First-principles data

Calculations on CuSiAsS in R3m, No. 160 with PET-OMAD-S (machine-learned potential) yield a GH of 37.72 GPa, a polycrystalline Young's modulus (Hill) of 98.16 GPa, a single-crystal elastic constant C11 of 142.5 GPa, a single-crystal elastic constant C12 of 61.30 GPa, a single-crystal elastic constant C13 of 42.49 GPa and a single-crystal elastic constant C33 of 163.0 GPa.
Calculations on Cd3HgTe4 in P-4m2, No. 115 with PET-OMAD-S (machine-learned potential) yield a GH of 12.48 GPa, a polycrystalline Young's modulus (Hill) of 33.91 GPa, a single-crystal elastic constant C11 of 60.69 GPa, a single-crystal elastic constant C12 of 24.32 GPa, a single-crystal elastic constant C13 of 35.34 GPa and a single-crystal elastic constant C33 of 49.23 GPa.
With rev-vdW-DF2, we obtain for Cs3Ag2Cl in P4/mmm a GH of 7.90 GPa, a polycrystalline Young's modulus (Hill) of 19.27 GPa, a single-crystal elastic constant C11 of 20.42 GPa, a single-crystal elastic constant C12 of 5.89 GPa and a single-crystal elastic constant C13 of 6.67 GPa.
With PET-OMat-S (machine-learned potential), we obtain for P4SeTe5 in C2/m, No. 12 a GH of 19.07 GPa, a polycrystalline Young's modulus (Hill) of 47.74 GPa, a Poisson's ratio (Voigt–Reuss–Hill average) of 0.252, a longitudinal wave speed cL in a polycrystal of 3.290 km s⁻¹, a transverse acoustic velocity vT in polycrystalline form of 1.895 km s⁻¹ and an elastic Debye temperature θD of 210.7 K.